Computed values

* Ag/Pd(100) (single adatom): transition-state theory on RPBE with PBEsol's prefactor (remark: the same calculation in r2SCAN+rVV10 missed its lab check on barriers; the slab's magnetism may be an artefact) adatom hop rate per path along the easy diffusion direction at 25 °C 390000 s⁻¹, adatom hop rate per path along the easy diffusion direction at 100 °C 9.1e+06 s⁻¹, adatom hop rate per path along the easy diffusion direction at 250 °C 3.3e+08 s⁻¹, adatom hop rate per path along the easy diffusion direction at 400 °C 2.5e+09 s⁻¹
* Ru/Co(0001) (single adatom): transition-state theory on RPBE (remark: the same calculation in r2SCAN+rVV10 missed its lab check on barriers; only a scale, as the barrier is under 3 kT) adatom hop rate per path along the easy diffusion direction at 250 °C 1.5e+11 s⁻¹, adatom hop rate per path along the easy diffusion direction at 400 °C 2.6e+11 s⁻¹
* a single Mo adatom on one layer of pseudomorphic Pd on Mo(110): transition-state theory on RPBE with r2SCAN+rVV10's prefactor (remark: not checked against measurements; functionals disagree on its spin; the added element's arrangement is assumed) adatom hop rate per path along the easy diffusion direction at 25 °C 8e+06 s⁻¹, adatom hop rate per path along the easy diffusion direction at 100 °C 1e+08 s⁻¹, adatom hop rate per path along the easy diffusion direction at 250 °C 1.8e+09 s⁻¹, adatom hop rate per path along the easy diffusion direction at 400 °C 9.2e+09 s⁻¹
* isolated Mo adatom on Cu(110) under 1.5% biaxial compressive strain: transition-state theory on r2SCAN+rVV10 (remark: not checked against measurements; the adatom is metastable, as it's lower once it enters or rearranges the surface; functionals disagree on its spin) adatom hop rate per path along the easy diffusion direction at 25 °C 6.5e+09 s⁻¹, adatom hop rate per path along the easy diffusion direction at 100 °C 1.9e+10 s⁻¹, adatom hop rate per path along the easy diffusion direction at 250 °C 6.9e+10 s⁻¹